Simulation summary

At the PBEsol level, As_Si (5-fold site) in Y₂NbIr₄Si₃ (space group #115) (1 in every 12 substituted) shows a substitution energy of 0.90 eV.
At the vdW-DF3-opt1 level, Zr₂PtGe (space group #11) (remark: doubtful: it includes the strain energy of another functional's geometry) shows a formation energy of -0.94 eV/atom.